* gaseous AsH(iPr), name: hydrido(isopropyl)arsenic: binary-encounter-Bethe (BEB) theory on Hartree-Fock orbitals with an ωB97M-V threshold (remark: not checked against measurements) peak total electron-impact ionization cross section 12.5 Å², electron energy at the peak of the ionization cross section 67 eV
* gaseous RhCp(PMe3), name: (cyclopentadienyl)(trimethylphosphine)rhodium: binary-encounter-Bethe (BEB) theory on Hartree-Fock orbitals with an ωB97M-V threshold (remark: not checked against measurements; Hartree-Fock's electronic state may differ from DFT's; a ground state's spin is unsure) peak total electron-impact ionization cross section 29.4 Å², electron energy at the peak of the ionization cross section 72 eV
* gaseous CH2NMe2, name: dimethylaminomethyl radical: binary-encounter-Bethe (BEB) theory on Hartree-Fock orbitals with an ωB97M-V threshold peak total electron-impact ionization cross section 10.5 Å²
* gaseous Zn(acac)2, name: bis(acetylacetonato)zinc: binary-encounter-Bethe (BEB) theory on Hartree-Fock orbitals with an ωB97M-V threshold (remark: not checked against measurements) peak total electron-impact ionization cross section 29.2 Å², electron energy at the peak of the ionization cross section 86 eV
* gaseous AlFCl2, name: dichlorofluoroaluminium: binary-encounter-Bethe (BEB) theory on Hartree-Fock orbitals with an ωB97M-V threshold (remark: not checked against measurements) peak total electron-impact ionization cross section 8.95 Å², electron energy at the peak of the ionization cross section 77 eV
* gaseous Se(vinyl)Cl, name: chloro(vinyl)selenium: binary-encounter-Bethe (BEB) theory on Hartree-Fock orbitals with an ωB97M-V threshold (remark: not checked against measurements) peak total electron-impact ionization cross section 11.8 Å², electron energy at the peak of the ionization cross section 68 eV
* gaseous Hf(SH)2, name: bis(sulfanyl)hafnium: binary-encounter-Bethe (BEB) theory on Hartree-Fock orbitals with an ωB97M-V threshold (remark: not checked against measurements; Hartree-Fock's electronic state may differ from DFT's) peak total electron-impact ionization cross section 13.2 Å², electron energy at the peak of the ionization cross section 58 eV
* gaseous As(NMe2), name: (dimethylamido)arsenic: binary-encounter-Bethe (BEB) theory on Hartree-Fock orbitals with an ωB97M-V threshold (remark: not checked against measurements; a ground state's spin is unsure) peak total electron-impact ionization cross section 11.7 Å², electron energy at the peak of the ionization cross section 68 eV
* gaseous Hhfac, name: hexafluoroacetylacetone (enol): binary-encounter-Bethe (BEB) theory on Hartree-Fock orbitals with an ωB97M-V threshold peak total electron-impact ionization cross section 15.0 Å²
* gaseous BMe3(NH3), name: amminetrimethylboron: binary-encounter-Bethe (BEB) theory on Hartree-Fock orbitals with an ωB97M-V threshold (remark: not checked against measurements) peak total electron-impact ionization cross section 14.8 Å², electron energy at the peak of the ionization cross section 72 eV
* gaseous Ni(OH)(acac), name: (acetylacetonato)(hydroxo)nickel: binary-encounter-Bethe (BEB) theory on Hartree-Fock orbitals with an ωB97M-V threshold (remark: not checked against measurements; its ionization threshold is unsure; Hartree-Fock's electronic state may differ from DFT's) peak total electron-impact ionization cross section 17.1 Å², electron energy at the peak of the ionization cross section 94 eV
* gaseous MoCpCl(CO)2, name: dicarbonylchloro(cyclopentadienyl)molybdenum: binary-encounter-Bethe (BEB) theory on Hartree-Fock orbitals with an ωB97M-V threshold (remark: not checked against measurements; Hartree-Fock's electronic state may differ from DFT's; a ground state's spin is unsure) peak total electron-impact ionization cross section 23.1 Å², electron energy at the peak of the ionization cross section 78 eV
* gaseous SiHCl, name: chlorosilylene: binary-encounter-Bethe (BEB) theory on Hartree-Fock orbitals with an ωB97M-V threshold peak total electron-impact ionization cross section 7.20 Å²
* gaseous Nb(NtBu)(OH)2, name: (tert-butylimido)dihydroxoniobium: binary-encounter-Bethe (BEB) theory on Hartree-Fock orbitals with an ωB97M-V threshold (remark: not checked against measurements; Hartree-Fock's electronic state may differ from DFT's) peak total electron-impact ionization cross section 20.4 Å², electron energy at the peak of the ionization cross section 80 eV
* gaseous HCl, name: hydrogen chloride: binary-encounter-Bethe (BEB) theory on Hartree-Fock orbitals with an ωB97M-V threshold (remark: not checked against measurements) peak total electron-impact ionization cross section 3.73 Å², electron energy at the peak of the ionization cross section 70 eV
* gaseous Zr(MeCp)(OMe), name: methoxo(methylcyclopentadienyl)zirconium: binary-encounter-Bethe (BEB) theory on Hartree-Fock orbitals with an ωB97M-V threshold (remark: not checked against measurements; Hartree-Fock's electronic state may differ from DFT's) peak total electron-impact ionization cross section 23.2 Å², electron energy at the peak of the ionization cross section 72 eV
* gaseous AuH, name: gold monohydride: binary-encounter-Bethe (BEB) theory on Hartree-Fock orbitals with an ωB97M-V threshold (remark: not checked against measurements; Hartree-Fock's electronic state may differ from DFT's) peak total electron-impact ionization cross section 6.37 Å², electron energy at the peak of the ionization cross section 74 eV
* gaseous HfCp2(OMe), name: bis(cyclopentadienyl)(methoxo)hafnium: binary-encounter-Bethe (BEB) theory on Hartree-Fock orbitals with an ωB97M-V threshold (remark: not checked against measurements; Hartree-Fock's electronic state may differ from DFT's) peak total electron-impact ionization cross section 30.7 Å², electron energy at the peak of the ionization cross section 73 eV
* gaseous LaCl3(NH3), name: amminetrichlorolanthanum: binary-encounter-Bethe (BEB) theory on Hartree-Fock orbitals with an ωB97M-V threshold (remark: not checked against measurements; Hartree-Fock's electronic state may differ from DFT's) peak total electron-impact ionization cross section 17.6 Å², electron energy at the peak of the ionization cross section 70 eV
* gaseous MnH(CO)2, name: dicarbonylhydridomanganese: binary-encounter-Bethe (BEB) theory on Hartree-Fock orbitals with an ωB97M-V threshold (remark: not checked against measurements; Hartree-Fock's electronic state may differ from DFT's; a ground state's spin is unsure) peak total electron-impact ionization cross section 8.70 Å², electron energy at the peak of the ionization cross section 90 eV
* gaseous Rh(CO)(NO), name: carbonyl(nitrosyl)rhodium: binary-encounter-Bethe (BEB) theory on Hartree-Fock orbitals with an ωB97M-V threshold (remark: not checked against measurements; its ionization threshold is unsure; Hartree-Fock's electronic state may differ from DFT's) peak total electron-impact ionization cross section 10.9 Å², electron energy at the peak of the ionization cross section 90 eV
* gaseous GaMe3(NMe3), name: trimethyl(trimethylamine)gallium: binary-encounter-Bethe (BEB) theory on Hartree-Fock orbitals with an ωB97M-V threshold (remark: not checked against measurements) peak total electron-impact ionization cross section 22.7 Å², electron energy at the peak of the ionization cross section 75 eV
* gaseous TaH, name: tantalum monohydride: binary-encounter-Bethe (BEB) theory on Hartree-Fock orbitals with an ωB97M-V threshold (remark: not checked against measurements; its ionization threshold is unsure; Hartree-Fock's electronic state may differ from DFT's; a ground state's spin is unsure) peak total electron-impact ionization cross section 6.77 Å², electron energy at the peak of the ionization cross section 48 eV
* gaseous Pt(CO)2(OH2), name: aquadicarbonylplatinum: binary-encounter-Bethe (BEB) theory on Hartree-Fock orbitals with an ωB97M-V threshold (remark: not checked against measurements; Hartree-Fock's electronic state may differ from DFT's) peak total electron-impact ionization cross section 13.9 Å², electron energy at the peak of the ionization cross section 87 eV